Simulation summary

Calculations on Zr2Pt2SiGe [Pmn21] with DFT (PBEsol) yield a formation energy from the elements of -1.2 eV/atom.
With HSE06 hybrid DFT, we obtain for the (100) surface of YAuCuSi2 [I-4m2] (10.1 Å film) a mean density of states in a window of roughly ±0.2 eV centred on EF of 0.276 states/eV per atom.
With DFT (PBEsol), we obtain for the (110) surface of MgZrRhIn [F-43m, No. 216] (thickness t = 9.3 Å) a surface energy of 1.5 J m-2.
With DFT (PBEsol), we obtain for the (10-10) surface of Pd6Cu2Ge [P-62m, No. 189] (thickness t = 6.3 Å) a mean density of states in a window of roughly ±0.2 eV centred on EF of 0.620 states/eV per atom.
Calculations on a film, in (100) orientation, of PdAg4Sn (about 9 Å thick, orientation given in the ordered crystal's axes, with gold in place of the outermost silver) with r2SCAN meta-GGA yield a work function φ of 4.9 eV.
Calculations on KInCl3 [R-3, No. 148] with SOGGA yield a mean high-frequency relative permittivity of 3.556 and a mean long-wavelength refractive index of 1.886.
Calculations on the (010) surface of SrSbS2I [P21/m] (7.9 Å film) with HISS yield an electron affinity (EA) of 2.8 eV.
Calculations on a neutral vacancy on the silver sublattice in Mg4Ag3 [R-3, No. 148] (in the silver-rich limit, using a cell of 28 atoms) with PET-OMat-S (machine-learned potential) yield an E_form of 0.8 eV.
Calculations on a neutral vacancy on the arsenic sublattice (site 2 of 2) in Sc8GeAs5 [I-4, No. 82] (28 atoms per supercell) with r²SCAN+SOC yield a mean density of states in a window of roughly ±0.4 eV centred on EF of 0.942 states/eV per atom.
Calculations on the (100) surface of La2Fe2O3S2 [I4/mmm, No. 139] (thickness t = 7.9 Å) with HSE06 hybrid DFT (remark: doubtful: the run may have ended in a false, metastable or unconverged electronic or spin state) yield a work function φ of 3.1 eV.
Calculations on the (001) surface of scheelite DyVO4 (thickness t = 5.6 Å) with DFT (PBEsol) yield a surface energy of 0.7 J m-2.
With r2SCAN meta-GGA, we obtain for nitrogen incorporated on the oxygen sublattice (site 2 of 6) in LaTiNbO6 [C2, No. 5] (1/24 substitution) a net spin magnetization integrated over the cell of 1 μ_B and a maximum site-projected spin moment of 0.616 μ_B.
Calculations on P substituting for S in Cd3SSe2 [Cc] (1 in 6) with DFT (PBEsol) yield a substitutional energy of 2.3 eV.
Calculations on selenium incorporated on the oxygen sublattice (site 3 of 4) in Y5Ge2O12 [C2/m, No. 12] (1/24 substitution) with HSE06 hybrid DFT yield a substitutional energy of 0.7 eV.
With r2SCAN meta-GGA, we obtain for a neutral vacancy on the phosphorus sublattice in SrCoZnP [P4/nmm, No. 129] (32 atoms per supercell) (remark: doubtful) a net spin magnetization integrated over the cell of 0.000 μ_B.
With DFT (PBEsol), we obtain for Ba2NiZn [R3m, No. 160] (remark: without LO-TO splitting) a highest-frequency Γ mode without LO–TO splitting of 170 cm⁻¹.
With MS0, we obtain for the (010) surface of RbSnCl3 [Amm2, No. 38] (thickness t = 15.2 Å) (remark: doubtful: it includes the strain energy of another functional's geometry) a surface energy of 0.0 J m-2.
Calculations on a neutral vacancy on the manganese sublattice in MnPt4Pd3 [I4/mmm, No. 139] (32 atoms per supercell) with r2SCAN meta-GGA yield a mean density of states in a window of roughly ±0.4 eV centred on EF of 1.105 states/eV per atom, a spin polarisation near the Fermi level of 3.09 %, a net spin magnetization integrated over the cell of 18.4 μ_B and a maximum site-projected spin moment of 4.178 μ_B.
Calculations on neutral antisite tantalum on the titanium sublattice (site 1 of 2) in Ti3Ta2NbRu6 [I4/mmm, No. 139] (24 atoms per supercell) with r²SCAN+SOC yield a mean density of states in a window of roughly ±0.4 eV centred on EF of 1.103 states/eV per atom.
With HSE06 hybrid DFT, we obtain for the (111) surface of Y6Al2N [Fm-3m, No. 225] (thickness t = 5.5 Å) (remark: doubtful: it includes the strain energy of another functional's geometry) a surface energy of 1.1 J m-2.
With HSE06 hybrid DFT, we obtain for a neutral O interstitial in K2Cd2STe2 [C2/m] (28-atom cell, from the pure elements) an E_form of -0.4 eV.
Calculations on the (100) surface of MgMo2Si2 [P4/mbm, No. 127] (thickness t = 9.9 Å) with r2SCAN meta-GGA yield a mean density of states in a window of roughly ±0.2 eV centred on EF of 0.705 states/eV per atom.
Calculations on the (110) surface of SrAuAs [I41md, No. 109] (thickness t = 6.2 Å) with DFT-LDA yield a computed band gap of 0.5 eV.
With r2SCAN meta-GGA, we obtain for a neutral Mn vacancy (next to 4 Ge and 8 Mn) in Mn6GeSi [P4/mmm] (32-atom cell, from the pure elements) an E_form of 0.9 eV.